Formula; Symmetry; Theory; Result
C16H36N4NiO4P2S4; #2; r²SCAN+SOC; "spin-orbit split-off energy 0.16 eV; VB spin splitting 0.00 meV; valence-band spin-splitting strength αv 0.00 eV Å; spin-orbit-induced spin splitting in the conduction band 0.00 meV; spin-splitting parameter α of the conduction band 0.00 eV Å"
Zr3Cu4Si2; #189; r2SCAN meta-GGA; "Zr 4d partial density of states at the Fermi level per eV per Zr atom 0.73; Cu 3d partial density of states at the Fermi level per eV per Cu atom 0.11; Si 3p partial density of states at the Fermi level per eV per Si atom 0.11"
HfZn11Al; C2/m; r2SCAN meta-GGA; "C11 155 GPa; C12 71.4 GPa; C13 74.6 GPa; C22 184 GPa; C23 72.9 GPa; C33 185 GPa"
Pd14PtBi; #38; r2SCAN meta-GGA; "Pd 4d partial density of states at the Fermi level per eV per Pd atom 1.34; Pt 5d partial density of states at the Fermi level per eV per Pt atom 1.20; Bi 6s partial density of states at the Fermi level per eV per Bi atom 0.11; Bi 6p partial density of states at the Fermi level per eV per Bi atom 0.23"
PdSnS3; #12; r²SCAN+rVV10; "modulus of rigidity 13.6 GPa; tensile modulus 35.3 GPa; Poisson ratio (ν) 0.30; D_calc 4.57 g/cm³; K 23.9 GPa; universal anisotropy index A^U 4.3"
Y3MgNi14; R3m; r2SCAN meta-GGA; "shortest Ni–Ni bond length 2.40 Å; dNN(Mg–Ni) 2.76 Å; dNN(Y–Ni) 2.81 Å"
Si7C; P-43m; r2SCAN meta-GGA; bulk modulus K 113 GPa
Mn2Fe3Zn; #123; r2SCAN meta-GGA; "plasma energy 3.22 eV; root-mean-square Fermi velocity 3.29 ×10⁵ m/s; ρλ 19.6 ×10⁻¹⁶ Ω m²; smallest principal plasma frequency 2.46 eV; Drude plasma energy (maximum over directions) 3.54 eV; ρλ along the most favorable axis 15.8 ×10⁻¹⁶ Ω m²"